the aqueous cleavage of the Si-Si bond of SiF3-SiH2BH3⁻ (a cluster model of boron-doped silicon) by OH⁻ (3 further explicit waters, etchant at 1 mol/L, associative path) was studied in DLPNO-CCSD(T)/CBS//B3LYP-D4 plus ωB97M-V/SMD solvation (remark: this method missed its lab check; continuum solvation is poor at so high a charge), where its effective activation Gibbs energy at 25 °C (maximum rise above the lowest preceding minimum, reactants included) equals 122.6 kJ/mol and its per-bond log10 TST rate (rate in s⁻¹) for 1 M etchant at T = 25 °C equals -8.7. Within r²SCAN-D4/SMD//B3LYP-D4, water attack on cluster-modeled SiO2 (Si(OSiH3)2(OH)-OH) with Si-O bond rupture in aqueous solution (microsolvated by 3 additional waters, in pure water, associative channel, not the lowest located) (remark: this method missed its lab check) is found to have an effective activation Gibbs energy at 25 °C (maximum rise above the lowest preceding minimum, reactants included) of 77.5 kJ/mol. Within PBE0-D3(BJ)/SMD//B3LYP-D4, Si–N bond scission by aqueous HF/H3PO4 in the SiN_x model cluster Si(NHSiH3)2(NH2)-NH2 (reactants plus 3 explicit H2O, preformed etchant complex conc. 1 M, associative mechanism) (remark: this method missed its lab check; ωB97M-V's Si-N barriers are far below those from measured etch rates) is found to have an effective activation Gibbs energy at 25 °C (maximum rise above the lowest preceding minimum, reactants included) of 43.2 kJ/mol and a log10 of the Eyring rate constant per bond (s⁻¹) at 25 °C and 1 M preassociated etchant of 5.2. Within PBE0-D3(BJ)/SMD//B3LYP-D4, the Si–Si bond-breaking reaction of HF2⁻ with SiH3-SiH3, a cluster model for silicon, in water (4 additional explicit water molecules, 1 M etchant, associative pathway, not the lowest path found) (remark: this method missed its lab check) is found to have an effective activation Gibbs energy at 25 °C (maximum rise above the lowest preceding minimum, reactants included) of 98.0 kJ/mol. Within ωB97M-V/C-PCM//B3LYP-D4, aqueous Hf–N bond scission via acid hydrolysis with H3O⁺ in a Hf(OH)3-NHHf(OH)3 cluster representing the oxidized surface of hafnium nitride (3 extra explicit H2O, [etchant] = 1 M, hydrolysis pathway) (remark: this method missed its lab check; the vibrations don't confirm a saddle; the metal has fewer neighbors than in many solids, so may react far more easily than its film; the metal may hold too few waters; ωB97M-V's barriers on metals are below measured ones; forms with a further bridge, which can be much lower, were left out) is found to have an effective activation Gibbs energy at 25 °C (maximum rise above the lowest preceding minimum, reactants included) of 69.2 kJ/mol and a per-bond log10 TST rate (rate in s⁻¹) for 1 M etchant at T = 25 °C of 0.7. Within PBE0-D3(BJ)/SMD//B3LYP-D4, Ge-Ge bond breaking by HF in aqueous germanium etching (cluster model GeH2(GeH3)-GeH3) (with 2 extra water molecules treated explicitly, 1 mol L⁻¹ etchant, direct pathway involving no adduct) (remark: this method missed its lab check; ωB97M-V's barriers for Ge and SiGe are far above those from measured etch rates) is found to have an effective activation Gibbs energy at 25 °C (maximum rise above the lowest preceding minimum, reactants included) of 171.3 kJ/mol and a per-bond log10 TST rate (rate in s⁻¹) for 1 M etchant at T = 25 °C of -17.2. aqueous-phase silicon–nitrogen bond hydrolysis assisted by H3PO4 in silicon nitride modeled as the Si(NHSiH3)2(NH2)-NH2 cluster (3 additional explicit H₂O, etchant at 1 mol L⁻¹, associative reaction path) was studied in r²SCAN-D4/SMD//B3LYP-D4 (remark: this method missed its lab check; another of the molecules may react from a side branch more easily; ωB97M-V's Si-N barriers are far below those from measured etch rates), where its effective activation Gibbs energy at 25 °C (maximum rise above the lowest preceding minimum, reactants included) equals 48.0 kJ/mol and its per-bond log10 TST rate (rate in s⁻¹) for 1 M etchant at T = 25 °C equals 4.4. Within PBE0-D3(BJ)/SMD//B3LYP-D4, the aqueous cleavage of the Si-N bond of SiCl(OH)2-NHSiH3 (a cluster model of nitride with leftover Cl) by HO2⁻ (keeping its O-O bond) (3 additional explicit H₂O, etchant at 1 mol L⁻¹, associative reaction path) (remark: this method missed its lab check; ωB97M-V's Si-N barriers are far below those from measured etch rates) is found to have an effective activation Gibbs energy at 25 °C (maximum rise above the lowest preceding minimum, reactants included) of 54.5 kJ/mol and a per-bond log10 TST rate (rate in s⁻¹) for 1 M etchant at T = 25 °C of 3.2.